Computed values

Task: estimate the ωB97X-D3(BJ) result for gaseous SnFI2 (name: fluorodiiodotin).
Answer: Sn-F internuclear distance 1.926 Å, distance from central Sn to ligand I 2.645 Å, F-Sn-I bond angle 105 ° and bond angle ∠(I–Sn–I) 112 °

Q: What does ωB97X-D3(BJ) give for gaseous SnFCl⁻ (doublet, anion of: chlorofluorotin)?
A: The Sn-F internuclear distance is 2.017 Å, the Sn-Cl internuclear distance is 2.494 Å and the Cl-Sn-F bond angle is 96 °.